When a Si atom (in a molecule with no bond to the surface; bonded to 3 O and C) of intact adsorbed SiPh(OMe)3 on TMS-functionalized α-cristobalite SiO$_{2}$(101) with 2.4 O-TMS and 2.4 OH per nm² (θ = 0.61 nm⁻²) is calculated with r2SCAN ΔSCF on r2SCAN+rVV10 geometries (remark: not checked against measurements; one of several forms of this termination), the Si 2p3/2 core-level shift vs. Si bonded to 3 O and C in gas-phase SiPh(OMe)3 is -0.14 eV, the initial-state part of the Si 2p3/2 shift (relative to Si bonded to 3 O and C in gaseous SiPh(OMe)3) is 0.56 eV and the final-state (screening) part of the Si 2p3/2 shift (relative to Si bonded to 3 O and C in gaseous SiPh(OMe)3) is -0.70 eV.